Computed values

When BaAl$_4$ [I4/mmm, No. 139] (+1.5% biaxial strain parallel to (001)) is calculated with PBE+D3, the frequency of the lowest Γ-point optical mode (negative values denote imaginary frequencies) is 68.43 cm-1.
When SnGeSiO$_6$ [P2, No. 3] is calculated with SevenNet-l3i5 (machine-learned potential), the frequency of the lowest Γ-point optical mode (negative values denote imaginary frequencies) is -96.87 cm-1.
When SbGaAs2 [R3m] is calculated with LDA, the frequency of the lowest Γ-point optical mode (negative values denote imaginary frequencies) is 20.30 cm-1.
When trigonal Te [P3$_2$21, No. 154] is calculated with AM05, the frequency of the lowest Γ-point optical mode (negative values denote imaginary frequencies) is 78.90 cm-1.
We ran non-SCC DFTB (tight binding) on α-quartz SiO$_2$ [P3$_1$21, No. 152] (-2% biaxial strain parallel to (0001)) and found that its frequency of the lowest Γ-point optical mode (negative values denote imaginary frequencies) is 120.2 cm-1.
When AlZrCN [P4/mmm, No. 123] is calculated with r²SCAN, the frequency of the lowest Γ-point optical mode (negative values denote imaginary frequencies) is -109.2 cm-1.
When cubic WO$_3$ (biaxially strained by +1% in the (001) plane, cell otherwise fixed) is calculated with PET-OMat-S (machine-learned potential), the frequency of the lowest Γ-point optical mode (negative values denote imaginary frequencies) is -102.2 cm-1.
We ran SevenNet-l3i5 (machine-learned potential) on BiRuO$_3$ [R3c, No. 161] and found that its frequency of the lowest Γ-point optical mode (negative values denote imaginary frequencies) is 80.08 cm-1.
When NaScF$_4$ [R$\bar{3}$m, No. 166] is calculated with PBE, the frequency of the lowest Γ-point optical mode (negative values denote imaginary frequencies) is 119.6 cm-1.
We ran PBE on SiGe [R-3m] and found that its frequency of the lowest Γ-point optical mode (negative values denote imaginary frequencies) is 76.84 cm-1.
When a 2D sheet of GeBr$_2$ is calculated with PBEsol, the frequency of the lowest Γ-point optical mode (negative values denote imaginary frequencies) is 64.93 cm-1.
When a 2D sheet of MgI$_2$ (uniaxial strain of -0.8% in the sheet plane, transverse to the shortest primitive vector) is calculated with MACE-MPA-0 (machine-learned potential), the frequency of the lowest Γ-point optical mode (negative values denote imaginary frequencies) is 59.17 cm-1.
We ran PET-OMAD-S (machine-learned potential) on BaZrGe$_2$Si$_2$ [Imm2, No. 44] and found that its frequency of the lowest Γ-point optical mode (negative values denote imaginary frequencies) is -30.76 cm-1.
We ran Stillinger-Weber (force field) on Cd$_5$Hg$_5$S$_2$Se$_8$ [Cm, No. 8] and found that its frequency of the lowest Γ-point optical mode (negative values denote imaginary frequencies) is 32.58 cm-1.
When B2NP [P3m1] is calculated with PBE, the frequency of the lowest Γ-point optical mode (negative values denote imaginary frequencies) is 275.2 cm-1.
We ran PBEsol on BaSO$_4$ [Cmcm, No. 63] and found that its frequency of the lowest Γ-point optical mode (negative values denote imaginary frequencies) is 30.53 cm-1, its mean high-frequency relative permittivity is 2.617 and its zero-frequency electronic refractive index (directional average) is 1.618. Experiment gives BaSO4 (barite, Pnma) a refractive index of 1.636.
When CdZnSSe [P3m1] (at 2 GPa) is calculated with PBEsol, the frequency of the lowest Γ-point optical mode (negative values denote imaginary frequencies) is 40.42 cm-1.
When 1T-HfSe$_2$ [P$\bar{3}$m1, No. 164] is calculated with PET-MAD-S 1.6+D3(BJ) (machine-learned potential), the frequency of the lowest Γ-point optical mode (negative values denote imaginary frequencies) is 109.9 cm-1.
When Li$_3$Sb [P4/mmm, No. 123] is calculated with PBEsol, the frequency of the lowest Γ-point optical mode (negative values denote imaginary frequencies) is 209.2 cm-1.
We ran PBE on Rb$_2$NiTe$_2$ [Immm, No. 71] and found that its frequency of the lowest Γ-point optical mode (negative values denote imaginary frequencies) is 40.18 cm-1.
When 4H-Ge [P63/mmc] (+2% biaxial strain in the (0001) plane, other dimensions held) is calculated with GFN1-xTB (tight binding), the frequency of the lowest Γ-point optical mode (negative values denote imaginary frequencies) is 42.41 cm-1.
We ran r²SCAN on LaAu$_2$Si$_2$ [I4/mmm, No. 139] and found that its frequency of the lowest Γ-point optical mode (negative values denote imaginary frequencies) is 57.80 cm-1.
We ran PBEsol on ferroelectric LiNbO$_3$ [R3c, No. 161] (under an applied pressure of 3 GPa) and found that its frequency of the lowest Γ-point optical mode (negative values denote imaginary frequencies) is 154.1 cm-1.
When NiAs-type PtSn [P63/mmc] is calculated with PBE, the frequency of the lowest Γ-point optical mode (negative values denote imaginary frequencies) is 69.80 cm-1.